Calculated properties

rock-salt sodium fluoride (Fm-3m, #225) / DFT (r2SCAN) / magnetization M: 0.00 μB/atom
Lu2C (P-3m1, #164) / DFT (r2SCAN) / theoretical density: 9.65 g cm⁻³ / E_compound − E_competing phases: 40 meV/atom / cohesive energy per atom: 5.87 eV/atom / electronic density of states at the Fermi level N(EF): 0.54 per eV per atom